tetragonal BaAgZnSb₂ (space group #129) / r2SCAN / shear modulus 8 GPa / Young's modulus 24 GPa
tetragonal V₃B₂ (space group #127) / PBE / shear modulus 201 GPa / Young's modulus 479 GPa
delafossite CuFeO₂ (space group #166) / r2SCAN+U / shear modulus 53 GPa / Young's modulus 142 GPa
rutile NbO₂ (space group #136) / PBE / shear modulus 98.4 GPa / Young's modulus 259 GPa [experiment: NbO2 (tetragonal, I41/a): shear modulus = 97.19 GPa (296 K, Hill average from single-crystal constants, ultrasonic pulse)]
orthorhombic perovskite CaZrS₃ / r2SCAN / shear modulus 41 GPa / Young's modulus 104 GPa
YbOs2 (space group P63/mmc), no spin / r2SCAN / shear modulus 57 GPa / Young's modulus 157 GPa
TlF3 (space group R-3c) / r2SCAN+rVV10 / shear modulus 14 GPa / Young's modulus 38 GPa
hexagonal Zr₂BI (space group #194), treated as non-magnetic / r2SCAN / shear modulus 65 GPa / Young's modulus 157 GPa
hexagonal BaSiO₂Cl₂ (space group #194) / r2SCAN+rVV10 / shear modulus 18 GPa / Young's modulus 47 GPa
tetragonal SrRh₄BiAs₂ (space group #123) / r2SCAN / shear modulus 38 GPa / Young's modulus 101 GPa
hexagonal EuCuBi (space group #194) / r2SCAN / shear modulus 31 GPa / Young's modulus 77 GPa
HfNiRhSi (space group P63mc) / PBE / shear modulus 72.3 GPa / Young's modulus 192 GPa
orthorhombic Y₂Ni₂Si (space group #71) / r2SCAN / shear modulus 41 GPa / Young's modulus 108 GPa
CaNi2As2 (space group I4/mmm) / r2SCAN / shear modulus 46 GPa / Young's modulus 118 GPa
orthorhombic CaMoO₄ (space group #63) / r2SCAN / shear modulus 23 GPa / Young's modulus 59 GPa [experiment: CaMoO4 (I41/a): Young's modulus = 103 GPa; CaMoO4 (tetragonal, I41/a): shear modulus = 40 GPa (single crystal, 298 K, Hill average of single-crystal constants, adiabatic, ultrasonic pulse)]
pyrite-type OsTe₂ / r2SCAN / shear modulus 98 GPa / Young's modulus 238 GPa
SrPd2Zn2 (space group I4/mmm) / r2SCAN+rVV10 / shear modulus 22 GPa / Young's modulus 62 GPa
TiBeGe (space group P4/nmm) / r2SCAN / shear modulus 79 GPa / Young's modulus 199 GPa
orthorhombic Tl₂Ca₂O₅ (space group #36) / r2SCAN / shear modulus 40 GPa / Young's modulus 107 GPa
hexagonal GdFe₃B₂ (space group #191) / r2SCAN / shear modulus 79.3 GPa / Young's modulus 205 GPa
triclinic Na₃AgCu₂O₆ (space group #2) / r2SCAN+rVV10 / shear modulus 37 GPa / Young's modulus 94 GPa
hexagonal Tm₆FeBi₂ (space group #189) / r2SCAN / shear modulus 37 GPa / Young's modulus 94 GPa
orthorhombic La₃B₂N₄ (space group #71) / PBE / shear modulus 74 GPa / Young's modulus 187 GPa
bracewellite (CrO(OH)) / r2SCAN+U / shear modulus 94 GPa / Young's modulus 234 GPa
tetragonal VMo₉ (space group #83) / r2SCAN / shear modulus 118 GPa / Young's modulus 308 GPa
tetragonal GdSeF (space group #129) / r2SCAN / shear modulus 51 GPa / Young's modulus 130 GPa
rhombohedral Ti₂CO (space group #166) / r2SCAN / shear modulus 145.2 GPa / Young's modulus 362 GPa
hexagonal HfNiAl (space group #189) / PBE / shear modulus 74.8 GPa / Young's modulus 192 GPa
trigonal Gd₂NF₂ (space group #164) / r2SCAN / shear modulus 60 GPa / Young's modulus 153 GPa
hexagonal MoAl₅B₂C₂ (space group #187), treated as non-magnetic / r2SCAN / shear modulus 105 GPa / Young's modulus 261 GPa
alpha-Li₃BN₂ / PBE / shear modulus 47.5 GPa / Young's modulus 116 GPa
rhombohedral La₃S₃Cl (space group #161) / r2SCAN / shear modulus 23 GPa / Young's modulus 60 GPa